| Formula | Symmetry | System | Method | Remark | Result |
|---|---|---|---|---|---|
| barium hafnium titanium oxide Ba<sub>3</sub>HfTi<sub>2</sub>O<sub>9</sub> | P4/mmm | under +2.25% shear between [100] and [001] | SevenNet-l3i5 (machine-learned potential) | - | total energy per atom referenced to zero strain 2.190 meV per atom; tangential stress 2.283 GPa |
| B2 AlRu | Pm-3m | - | optB88-vdW | without LO-TO splitting | highest-frequency Γ mode without LO–TO splitting 299 cm-1 |